Simulation summary

At the HSE06 on r²SCAN geometries level, an O atom (neighbours Ga at 1.82 Å (which has 3 O), Zn at 1.97 Å (5 O), In at 2.04 Å (5 O); 3.41 Å from the defect) at an O vacancy holding one H (charge 0; as H on metal; the missing O was bonded to 1 In, 2 Ga and 1 Zn; nearest metals Ga at 1.7 Å, Ga at 1.9 Å, Zn at 1.9 Å, In at 2.6 Å and Ga at 3.2 Å) in amorphous In-Ga-Zn oxide (In:Ga:Zn = 1:3:6) (remark: not checked against measurements; a learned potential made the glass; this form is never the stable one in HSE06) shows an isotropic ¹⁷O hyperfine coupling of -25.3 MHz, a principal ¹⁷O hyperfine value (smallest in size) of -13.5 MHz, a principal ¹⁷O hyperfine value (middle in size) of -14.2 MHz and a principal ¹⁷O hyperfine value (largest in size) of -48.4 MHz.
At the r2SCAN meta-GGA level, an O atom (neighbours Zn at 1.94 Å (which has 3 O), Zn at 1.96 Å (4 O), Zn at 1.97 Å (4 O), Zn at 2.06 Å (4 O); 3.21 Å from the defect) at an O vacancy (charge +1; the missing O was bonded to 4 Zn; nearest metals Zn at 1.8 Å, Zn at 2.0 Å, Zn at 2.2 Å, Zn at 2.7 Å and Zn at 3.6 Å) in amorphous gallium-zinc oxide (1:5 Ga:Zn) (remark: not checked against measurements; a learned potential made the glass; this form is never the stable one in HSE06) shows an isotropic ¹⁷O hyperfine coupling of -36.1 MHz, a principal ¹⁷O hyperfine value (smallest in size) of -27.1 MHz, a principal ¹⁷O hyperfine value (middle in size) of -27.3 MHz and a principal ¹⁷O hyperfine value (largest in size) of -54.0 MHz.
At the HSE06 on r²SCAN geometries level, an O atom (neighbours Zn at 1.96 Å (which has 3 O), Zn at 2.02 Å (4 O), In at 2.19 Å (6 O), Ga at 2.23 Å (6 O), In at 2.37 Å (4 O); 3.15 Å from the defect) at an O vacancy holding one H (charge 0; as H on metal; the missing O was bonded to 2 Ga and 1 Zn; nearest metals In at 1.9 Å, Zn at 2.2 Å, Ga at 2.7 Å, In at 3.0 Å and Ga at 3.1 Å) in amorphous multicomponent oxide with In, Ga and Zn cations in a mole ratio of 1:1:2 (remark: not checked against measurements; a learned potential made the glass; it may ionize in a larger cell; this form is never the stable one in HSE06) shows an isotropic ¹⁷O hyperfine coupling of -106 MHz, a principal ¹⁷O hyperfine value (smallest in size) of -88.0 MHz, a principal ¹⁷O hyperfine value (middle in size) of -88.0 MHz and a principal ¹⁷O hyperfine value (largest in size) of -142 MHz.
At the r2SCAN meta-GGA level, an O atom (neighbours Ga at 1.89 Å (which has 5 O), In at 2.04 Å (4 O), In at 2.25 Å (6 O); 4.06 Å from the defect) at an O vacancy holding one H (charge 0; as H on metal; the missing O was bonded to 1 In and 3 Zn; nearest metals Zn at 1.7 Å, Zn at 1.9 Å, Zn at 2.6 Å, In at 2.7 Å and Ga at 3.2 Å) in amorphous InGaZnO₄ (a-InGaZnO₄) (remark: not checked against measurements; a learned potential made the glass; this form is never the stable one in HSE06) shows an isotropic ¹⁷O hyperfine coupling of -50.5 MHz, a principal ¹⁷O hyperfine value (smallest in size) of -26.2 MHz, a principal ¹⁷O hyperfine value (middle in size) of -26.8 MHz and a principal ¹⁷O hyperfine value (largest in size) of -98.5 MHz.
At the HSE06 on r²SCAN geometries level, an O atom (neighbours Ga at 1.81 Å (which has 3 O), Zn at 1.88 Å (4 O), Zn at 1.93 Å (5 O); 2.7 Å from the defect) at an O vacancy holding one H (charge 0; as H on metal; the missing O was bonded to 2 Ga and 1 Zn; nearest metals Zn at 1.8 Å, Ga at 1.9 Å, Zn at 2.5 Å, Ga at 2.8 Å and Ga at 3.3 Å) in amorphous gallium-zinc oxide (1:1 Ga:Zn) (remark: not checked against measurements; a learned potential made the glass; this form is never the stable one in HSE06) shows an isotropic ¹⁷O hyperfine coupling of -47.3 MHz, a principal ¹⁷O hyperfine value (smallest in size) of -36.3 MHz, a principal ¹⁷O hyperfine value (middle in size) of -36.8 MHz and a principal ¹⁷O hyperfine value (largest in size) of -69.0 MHz.
At the r2SCAN meta-GGA level, an O atom (neighbours Ga at 1.89 Å (which has 4 O), Ga at 2.05 Å (5 O); H at 1.005 Å; 1.01 Å from the defect) at interstitial H (charge 0; as a hydroxyl; nearest metals Ga at 2.1 Å, Ga at 2.4 Å, Ga at 2.6 Å, Ga at 2.9 Å and Ga at 3.4 Å) in amorphous Ga₂O₃ (a-Ga₂O₃) (remark: not checked against measurements; a learned potential made the glass; this form is never the stable one in HSE06) shows an isotropic ¹⁷O hyperfine coupling of -99.0 MHz, a principal ¹⁷O hyperfine value (smallest in size) of -83.0 MHz, a principal ¹⁷O hyperfine value (middle in size) of -83.0 MHz and a principal ¹⁷O hyperfine value (largest in size) of -130 MHz.
At the HSE06 on r²SCAN geometries level, an O atom (neighbours Ga at 1.89 Å (which has 4 O), Ga at 1.95 Å (4 O), Ga at 2.11 Å (4 O), In at 2.38 Å (6 O); 2.81 Å from the defect) at an O vacancy (charge +1; the missing O was bonded to 2 In and 1 Ga; nearest metals Ga at 1.9 Å, In at 2.7 Å, Ga at 3.0 Å, Ga at 3.2 Å and In at 3.2 Å) in amorphous indium-gallium oxide (1:2 In:Ga) (remark: not checked against measurements; a learned potential made the glass; it may ionize in a larger cell; this form is never the stable one in HSE06) shows an isotropic ¹⁷O hyperfine coupling of -91.0 MHz, a principal ¹⁷O hyperfine value (smallest in size) of -79.0 MHz, a principal ¹⁷O hyperfine value (middle in size) of -80.0 MHz and a principal ¹⁷O hyperfine value (largest in size) of -114 MHz.
At the r2SCAN meta-GGA level, an O atom (neighbours Ga at 1.87 Å (which has 4 O), In at 2.10 Å (6 O), In at 2.11 Å (6 O); H at 2.11 Å; 2.11 Å from the defect) at interstitial H (charge 0; as H on metal; nearest metals Ga at 1.9 Å, Ga at 2.5 Å, In at 2.7 Å, Ga at 2.7 Å and In at 2.7 Å) in amorphous indium-gallium oxide (1:1 In:Ga) (remark: a learned potential made the glass; this form is never the stable one in HSE06) shows an isotropic ¹⁷O hyperfine coupling of -39.0 MHz, a principal ¹⁷O hyperfine value (smallest in size) of -9.0 MHz, a principal ¹⁷O hyperfine value (middle in size) of -10.0 MHz and a principal ¹⁷O hyperfine value (largest in size) of -97.0 MHz.
According to r2SCAN meta-GGA, an O atom (neighbours Zn at 2.01 Å (which has 4 O), In at 2.18 Å (4 O), In at 2.22 Å (5 O), In at 2.25 Å (6 O); 3.3 Å from the defect) at an O vacancy (charge +1; the missing O was bonded to 2 In and 2 Zn; nearest metals Zn at 2.0 Å, In at 2.1 Å, In at 2.4 Å, Zn at 2.8 Å and In at 3.4 Å) in amorphous multicomponent oxide with In, Ga and Zn cations in a mole ratio of 2:1:3 (remark: not checked against measurements; a learned potential made the glass; it may ionize in a larger cell; this form is never the stable one in HSE06) has an isotropic ¹⁷O hyperfine coupling of -113 MHz, a principal ¹⁷O hyperfine value (smallest in size) of -103 MHz, a principal ¹⁷O hyperfine value (middle in size) of -103 MHz and a principal ¹⁷O hyperfine value (largest in size) of -132 MHz.
At the r2SCAN meta-GGA level, an O atom (neighbours Ga at 1.87 Å (which has 4 O), In at 2.10 Å (4 O), In at 2.25 Å (6 O); 3.1 Å from the defect) at an O vacancy holding one H (charge 0; as H on metal; the missing O was bonded to 2 In, 1 Ga and 1 Zn; nearest metals In at 1.9 Å, In at 2.0 Å, In at 2.6 Å, In at 2.8 Å and Ga at 3.4 Å) in amorphous In-Ga-Zn oxide (In:Ga:Zn = 2:3:1) (remark: not checked against measurements; a learned potential made the glass; this form is never the stable one in HSE06) shows an isotropic ¹⁷O hyperfine coupling of -74.0 MHz, a principal ¹⁷O hyperfine value (smallest in size) of -58.0 MHz, a principal ¹⁷O hyperfine value (middle in size) of -58.0 MHz and a principal ¹⁷O hyperfine value (largest in size) of -107 MHz.
At the r2SCAN meta-GGA level, an O atom (neighbours Ga at 1.90 Å (which has 5 O), Ga at 1.91 Å (4 O), Ga at 1.92 Å (4 O); 2.31 Å from the defect) at interstitial H (charge 0; as H on metal; nearest metals Ga at 2.0 Å, Ga at 2.4 Å, Ga at 2.9 Å, Ga at 3.0 Å and Ga at 3.0 Å) in amorphous gallium-zinc oxide (5:1 Ga:Zn) (remark: a learned potential made the glass; this form is never the stable one in HSE06) shows an isotropic ¹⁷O hyperfine coupling of -66.5 MHz, a principal ¹⁷O hyperfine value (smallest in size) of -52.1 MHz, a principal ¹⁷O hyperfine value (middle in size) of -52.7 MHz and a principal ¹⁷O hyperfine value (largest in size) of -94.7 MHz.
According to r2SCAN meta-GGA, an O atom (neighbours Ga at 1.83 Å (which has 4 O), Ga at 1.88 Å (3 O), Ga at 1.90 Å (4 O); 3.08 Å from the defect) at an O vacancy holding one H (charge 0; as H on metal; the missing O was bonded to 3 Ga; nearest metals Ga at 1.9 Å, Ga at 1.9 Å, Ga at 2.0 Å, Ga at 3.3 Å and Ga at 3.3 Å) in amorphous In-Ga-Zn oxide (In:Ga:Zn = 1:3:2) (remark: not checked against measurements; a learned potential made the glass; it may ionize in a larger cell; this form is never the stable one in HSE06) has an isotropic ¹⁷O hyperfine coupling of -83.0 MHz, a principal ¹⁷O hyperfine value (smallest in size) of -74.0 MHz, a principal ¹⁷O hyperfine value (middle in size) of -75.0 MHz and a principal ¹⁷O hyperfine value (largest in size) of -99.0 MHz.